Computed values

C [Fd-3m, #227], substitutional Na impurity, defect conc. 1E20/cm³, zero charge, 3 unpaired e⁻ by HSE06 (partly with r²SCAN force constants) + T-matrix and Boltzmann transport (remark: the same calculation in r2SCAN missed its lab check; leaves out scattering by the defect's spin or reorientation; from a small supercell, whose images affect the defect strongly; rough, as an atom is too loosely held to be harmonic) → lattice thermal conductivity at 300 K with defect scattering from the mass difference only 1460 W/mK, phonon thermal conductivity at 300 K with defect-induced force-constant changes but no mass difference 579 W/mK
the gas-phase reaction SnH3(NHMe) → SnH2 + MeNH2 by r²SCAN-D4//PBE0-D3(BJ) (remark: not checked against measurements) → HTS − H_reactants at 298 K, single step 172.0 kJ mol⁻¹
pristine Cu(100), ordered monolayer of the carboxylic acid C7H6O2 (R-COOH → RCOO* + ½ H2, R = phenyl) by optB88-vdW on rev-vdW-DF2 geometries (remark: not checked against measurements; a small difference, which magnifies errors) → differential reaction energy per molecule from 3.94 to 4.51 molecules/nm² (negative = favorable) -1.5 eV, differential reaction energy per molecule from 4.51 to 5.26 molecules/nm² (negative = favorable) -1.5 eV
aqueous-phase HF2⁻-induced scission of the silicon–nitrogen bond in SiH2(NH2)-NHSiH3 (a cluster representing hydrogen-rich nitride or polysilazane), 3 extra explicit H2O, [etchant] = 1 M, associative pathway by ωB97M-V/SMD//B3LYP-D4 (remark: this method missed its lab check) → Int3 adduct free energy vs. free reactants (25 °C) -5.6 kJ mol⁻¹, product-complex free energy at 25 °C, referenced to the free reactants -45.4 kJ mol⁻¹
Ru(0001) with an adatom, reaction RuCl2(CO)3* → RuCl2(CO)3(g) at the added Ru atom (originally bonded to 3 Ru), 1.57 nm² cell by rev-vdW-DF2//r²SCAN+rVV10 (remark: not checked against measurements; a ligand lies nearer to the terrace than to the adatom; a state may be metastable; its electronic state is in doubt) → desorption energy of the volatile etch product 4.37 eV
the gas-phase dissociative ionization e⁻ + CHFClBr → CFClBr⁺ + H + 2 e⁻ by ωB97M-V//ωB97X-D3(BJ) → 0 K thermochemical limit for the reaction 12.13 eV
hydroxylated m-ZrO2(-111) surface (4.5 bridging OH/nm²), reaction C6H11O* + H2 → C6H12O + H* at a full inhibitor layer of 3-hexyne (bound by hexyne + H* → C6H11*; 3.0 per nm²), A = 1.33 nm² per cell by optB88-vdW//r²SCAN+rVV10 (remark: r2SCAN+rVV10 missed its lab check on layers' densities and losses) → reaction energy with the products still adsorbed, referenced to the separated reactants 1.14 eV, energy of the separated products relative to the separated reactants 2.26 eV, energy of desorption of the volatile product 1.12 eV
the product complex of the gas-phase reaction CoCp(CO)2 + Si(NH2)4 → Co(NHSi(NH2)3)(CO)2 + CpH, singlet; second reactant: a molecular model of an amino group; surface modeled: silicon nitride by PBE0-D3(BJ)//ωB97X-D3(BJ) (remark: not checked against measurements) → 298 K enthalpy referenced to the isolated reactants 78.1 kJ mol⁻¹
amorphous phase of Si4O5N2, reaction Si-O + H2O → Si-OH + H-O of one molecule with one Si-O bond, a single 1.64 Å bond, picked for its low TS energy, between the attacked Si (bound to 3 O, 1 N) and the leaving O (bound to 2 Si, bond angle 94°) by r²SCAN+rVV10 (remark: barely checked against measurements; a learned potential made the glass; probably about 0.2 eV too low, to judge by coupled cluster on molecules) → ΔE‡ (relative to the separated gas molecule and glass) 0.18 eV, E_act with respect to the molecule's most favorable state next to the bond 0.77 eV
Mo(110)-(2×1) with 0.5 ML of O in threefold hollow sites, surface Mo atom (bonded to O and 10 Mo, and to Cl of the adsorbate; 1.1 Å below the adsorbate-free surface's top heavy atom) beside intact adsorbed SiMe3Cl, coverage = 0.89/nm2 by r²SCAN on r²SCAN+rVV10 geometries (remark: at best metastable, as a reacted form is lower) → Mo Bader charge (ground state) 0.44 e, net Bader charge of the core-ionized molybdenum atom, core-hole charge included 0.01 e
α-Al2O3 [R-3c, #167], Cu atom occupying an Al lattice site, charge +1, spin 1/2, about C1 symmetry, nucleus: Al with 6 O at 1.84 to 1.96 Å, 2.81 Å from the atom with the most spin by HSE06 → ²⁷Al quadrupolar coupling constant -1.91 MHz, EFG asymmetry parameter η 0.76, site spin magnetisation (Voronoi-cell integration) -0.002 electrons, integrated s spin density inside the atomic PAW sphere -0.001 electrons, p-projected spin magnetization within the atom's PAW sphere -0.001 electrons, d contribution to the site's PAW-sphere spin magnetisation -0.001 electrons
one adsorbed Ir atom at a B-type step (triangular, {111}-like step face) on Ir(111) by r²SCAN+rVV10 → adsorption energy difference between the foot of the step and the terrace (step minus terrace, negative if the step is favored) -1.239 eV
H-terminated Si0.5Ge0.5(100)-(2×1) with one H per dimer atom, etch step (*Ge)2(*SiH)GeH + F(g) → (*Ge)2(*SiH)Ge• + HF(g) (F• taking H), simulation cell of 1.22 nm² by r²SCAN+rVV10 (remark: this method missed its lab check on barriers; no saddle was found; one random arrangement of the alloy; semilocal DFT tends to lower or remove radicals' barriers) → E_act (measured from the beginning of the reaction pathway) 0.00 eV, overall activation energy (maximum energy rise from any state to any later state, desorption included) 0.25 eV
a-GaZnO (Ga:Zn = 1:2), Ga atom (bonded to 4 O; 3.49 Å from the defect) at an O vacancy holding one H (charge +1; as H on metal; the missing O was bonded to 1 Ga and 3 Zn; nearest metals Ga at 1.8 Å, Zn at 1.9 Å, Zn at 2.4 Å, Zn at 3.0 Å and Zn at 3.2 Å) by LAK on r²SCAN geometries (remark: such values missed their lab check; a learned potential made the glass) → ⁷¹Ga QCC (C_Q) 21.0 MHz
C2H6 adsorbed on Al/Rh-terminated RhAl(110) by optB88-vdW//rev-vdW-DF2 (remark: the same calculation in rev-vdW-DF2 missed its lab check on binding energies) → G_ads (harmonic), 10 Pa, 200 °C 0.67 eV, G_ads (harmonic), 10 Pa, 300 °C 0.87 eV, G_ads (harmonic), 10 Pa, 400 °C 1.06 eV
interstitial H in a stack of orthorhombic Hf0.5Zr0.5O2 between TiN(111) electrodes, 2.6 Å deep in the electrode from interface 1, areal density 6.3×10¹³ cm⁻² by LAK (remark: one site in one model; far spins add noise; not checked against measurements) → E_f at the electrode's EF (H2 molecule reference) 2.15 eV
PSG with a 1:8 P:Si atomic ratio (modeled as Si32P4O74), one N2 molecule, guest in the most stable position of one cell, its centre 3.25 Å from the nearest atom of the empty glass, nearest guest–host pair N–O at 3.13 Å by r²SCAN+rVV10 (remark: not checked against measurements; the glass is a bond-switching model) → insertion energy (from the gas phase, negative when bound) -0.29 eV, vibrational zero-point contribution to the solution energy E_sol 0.02 eV
intact Hf–O bond near the amorphous HfO2/amorphous SiO2 interface, 2.1 Å into the amorphous HfO2 from interface 1, total charge 0, reaction: Hf-O + HF → Hf-F + H-O by HISS (remark: one path at one site in one model; not checked against measurements) → energy barrier from the initial state to the transition state 1.15 eV
free-standing 2H-MoS2 monolayer with an adsorbed Te atom by HSE06 (remark: not checked against measurements) → binding energy of the free neutral atom to the sheet (positive if bound) 0.68 eV
Mo(NH2)(HI) bound to the (001) face of β-Mo2N terminated by both molybdenum and nitrogen by rev-vdW-DF2 → internal N-H bond length of the adsorbate 1.03 Å
oxidation by aqueous H2O2 of the Si–H bond in SiGe modeled as a Si(GeH3)2(SiH3)–H cluster, 3 additional explicit water molecules, 1 M etchant, stepwise oxidation by PBE0-D3(BJ)/SMD//B3LYP-D4 (remark: this method missed its lab check) → activation free energy at 25 °C (largest rise from the reactants or any earlier minimum) 130.5 kJ mol⁻¹, common logarithm of the transition-state theory (TST) rate per bond per second in 1 molar etchant at 25 °C -10.1
neutral Mn atom interacting with a neutral Ru atom in vacuum, most stable electronic state found, E = 0 for the dissociated atoms by scalar-relativistic LDA (remark: not checked against measurements) → potential energy of interaction with the atoms 2 Å apart -3.574 eV
Cl on O's site in amorphous In-Zn oxide (In:Zn = 2:1), at an O site originally bonded to In at 2.11 Å, In at 2.14 Å, In at 2.16 Å, Zn at 2.39 Å, Fermi level at the conduction band minimum, against ½Cl2 and ½O2 by HSE06 (relaxed in HSE06) (remark: a learned potential made the glass; not checked against measurements; one site in one model) → energy of formation for charge state +1 1.20 eV
amorphous phase of In-Ga-Zn-O with 2:1:1 cation stoichiometry, 18 Ga atoms, defect-free quenched configuration #6 by r²SCAN (remark: such values missed their lab check; a learned potential made the glass) → site-averaged absolute value of C_Q for ⁷¹Ga (all Ga sites) 17.0 MHz, site-averaged magnitude of the ⁷¹Ga NMR quadrupolar coupling C_Q (13 sites with 4 O in the first coordination shell) 17.5 MHz, site-averaged magnitude of the ⁷¹Ga NMR quadrupolar coupling C_Q (5 sites with 5 O in the first coordination shell) 15.6 MHz
the (103)[010] symmetric tilt grain boundary in C11b MoSi2 by LAK + Landauer transport (remark: the same calculation in r2SCAN missed its lab check on pure metals' clean boundaries; sensitive to the cell, as the crystal has few channels) → specific resistance 9.60 fΩ m², mean electron reflectance 53.8 %, areal Landauer conductance 0.05602 ×10¹⁵ S/m²
otherwise bare Si(001)-(2×1) with one P atom immediately beneath the site, reaction SiH2Cl* → SiH2* + Cl* (decomposition of an adsorbed fragment; the group's Cl moves to a surface Si atom that is three or more bonds from its site, and its Si atom bonds to a surface Si atom that is two bonds from its site) at the two atoms of one dimer (Si-SiH2Cl and Si-Cl), A = 2.36 nm² per surface cell by r²SCAN+rVV10 (remark: a state with two lone dangling bonds may have a lower, spin-polarized form; its electronic state is in doubt) → r(Cl-Si), bond formed, in the product geometry 2.08 Å, Si-Si bond length of the newly formed bond in the product 2.40 Å
hexagonal La2O3 [P-3m1], Zr on La's site, net spin 0 μB at charge +1 and 1 μB at charge 0, in a metastable form at charge +1 by r²SCAN + one-dimensional multiphonon theory with HSE06 coupling (remark: from an extrapolated curve; near or past the s-wave limit, so it only shows fast capture; such values missed their lab check badly, and real capture can be far faster) → electron-capture cross section of the +1 charge state at 300 K, direct multiphonon process 7e-15 cm²
a rearranged form of bare β-Ga2O3(010), after adsorbing 10.2 H per nm², 1.37 nm² cell by HSE06//r²SCAN+rVV10 (remark: a rebuilt layer, which a real surface needn't reach) → ΔV_vac relative to the unmodified surface, referenced to the bulk-like potential in the slab interior -1.60 eV
c-Si, substitutional Ta impurity, global-minimum configuration found for each charge state by DD-r²SCAN → minimum principal component of the elastic dipole tensor for q = 0 (positive = expansive) 5.2 eV, middle principal value of the elastic dipole tensor Pij at q = 0 (positive = expands the crystal) 5.2 eV, P1 in the 0 charge state (elastic dipole principal values ordered P1 ≥ P2 ≥ P3, positive for dilatation of the crystal) 8.5 eV
pristine W(110), Mo atom (bonded to 2 O and 2 Cl, and to 2 W of the surface) of intact adsorbed MoO2Cl2, coverage = 0.88/nm2 by r²SCAN on r²SCAN+rVV10 geometries (remark: partly dissociated, with a bond stretched by over 18%; at best metastable, as a reacted form is lower) → Mo Bader charge (ground state) 1.20 e, net Bader charge of the core-ionized molybdenum atom, core-hole charge included 0.81 e, screening electrons gained by the adsorbate with the core hole (Bader count, which overstates charge transfer) 1.25
Al [Fm-3m, #225], H diffusing interstitially, tunneling neglected, 1 bar H2, assuming a dilute solution and no compound formation by r²SCAN + harmonic transition-state theory (remark: this method missed its lab check on activation energies) → log₁₀ of the permeability Φ (atoms m⁻¹ s⁻¹) at 100 °C 5.3, log₁₀ of the permeability Φ (atoms m⁻¹ s⁻¹) at 400 °C 11.6, log₁₀ of the permeability Φ (atoms m⁻¹ s⁻¹) at 800 °C 14.6
c-BN, B vacancy defect, charge -2, spin 1/2, about C3v symmetry, nucleus: N with 3 B at 1.47 to 1.48 Å, 2.77 Å from the atom with the most spin, mean of 3 alike by PBEsol on HSE06 geometries (remark: not a gapped ground state in this method) → a_iso(¹⁴N) 8.48 MHz, axial part b of the ¹⁴N hyperfine interaction (A∥ = a_iso + 2b) 5.21 MHz, e²Qq/h (¹⁴N) -2.31 MHz, site spin magnetisation (Voronoi-cell integration) 0.104 electrons